DFT results

compound & symmetry & method & result \\
\hline
PdAuF$_{6}$ & P2$_{1}$/c, no. 14 & r2SCAN+rVV10 & mean phonon frequency (Pd) 267 cm-1; mean phonon frequency (Au) 108 cm-1; mean phonon frequency (F) 306 cm-1 \\
LaAuO$_{2}$ & Immm, no. 71 & r²SCAN & mean phonon frequency (La) 137 cm-1; mean phonon frequency (Au) 95 cm-1; mean phonon frequency (O) 391 cm-1 \\
WOI$_{3}$ & P4$_{2}$/mnm, no. 136 & r2SCAN+U+rVV10 & mean phonon frequency (W) 148 cm-1; mean phonon frequency (O) 435 cm-1; mean phonon frequency (I) 92 cm-1 \\
Ca2Si5N8 & Cc & r²SCAN & mean phonon frequency (Ca) 200 cm-1; mean phonon frequency (Si) 536 cm-1; mean phonon frequency (N) 629 cm-1 \\
LaCoC$_{2}$ & Cc, no. 9 & r²SCAN & mean phonon frequency (La) 125 cm-1; mean phonon frequency (Co) 217 cm-1; mean phonon frequency (C) 601 cm-1 \\
HgCdSe2 & P-4m2 & r2SCAN+rVV10 & mean phonon frequency (Hg) 58 cm-1; mean phonon frequency (Cd) 98 cm-1; mean phonon frequency (Se) 147 cm-1 \\
Ca$_{3}$Cu$_{2}$Zn$_{2}$As$_{4}$ & P-3m1, no. 164 & r²SCAN & mean phonon frequency 153 cm-1; Debye temperature of the mean phonon frequency 294 K; widest phonon gap 0 cm-1; zero point energy 28.5 meV/atom; isochoric specific heat at 298 K 0.385 J/(g K) \\
Tl$_{2}$SiS$_{3}$ & P-1, no. 2 & r2SCAN+rVV10 & mean phonon frequency (Tl) 42 cm-1; mean phonon frequency (Si) 385 cm-1; mean phonon frequency (S) 225 cm-1 \\
InAlO$_{3}$ & P6$_{3}$/mmc, no. 194 & r²SCAN & mean phonon frequency (In) 181 cm-1; mean phonon frequency (Al) 420 cm-1; mean phonon frequency (O) 478 cm-1 \\
Pb$_{3}$ZrTi$_{2}$O$_{9}$ & Pmm2, no. 25 & r²SCAN & mean phonon frequency (Pb) 72 cm-1; mean phonon frequency (Zr) 232 cm-1; mean phonon frequency (Ti) 315 cm-1; mean phonon frequency (O) 375 cm-1 \\
LiCaN & Pnma & r²SCAN & mean phonon frequency (Li) 433 cm-1; mean phonon frequency (Ca) 218 cm-1; mean phonon frequency (N) 368 cm-1 \\
pyrochlore iridate Y$_{2}$Ir$_{2}$O$_{7}$ & - & r²SCAN & mean phonon frequency (Y) 171 cm-1; mean phonon frequency (Ir) 193 cm-1; mean phonon frequency (O) 458 cm-1 \\
L12 Cu$_{3}$Au & - & r²SCAN & mean phonon frequency (Cu) 154 cm-1; mean phonon frequency (Au) 107 cm-1 \\
Ag5(PO4)Se & P4/nmm & r²SCAN & mean phonon frequency (Ag) 89 cm-1; mean phonon frequency (P) 602 cm-1; mean phonon frequency (O) 476 cm-1; mean phonon frequency (Se) 133 cm-1 \\
Sr$_{2}$PtAlO$_{6}$ & P-1, no. 2 & r²SCAN & mean phonon frequency 328 cm-1; Debye temperature of the mean phonon frequency 629 K; widest phonon gap 137 cm-1; zero point energy 61.0 meV/atom; isochoric specific heat at 298 K 0.401 J/(g K) \\
Li$_{5}$ReN$_{4}$ & Pmmn, no. 59 & r²SCAN & mean phonon frequency (Li) 403 cm-1; mean phonon frequency (Re) 206 cm-1; mean phonon frequency (N) 527 cm-1 \\